Compound & Symmetry & System & Theory & Remark & Result \\
\hline
Li1 Na1 O4 Se1 & No. 82 & - & r2SCAN & - & calculated band gap 4.80 eV \\
Al1 In1 N2 & No. 156 & -0.8% uniaxial deformation along [1-100] & r2SCAN & without LO-TO splitting & highest zone-center phonon 729 cm⁻¹ \\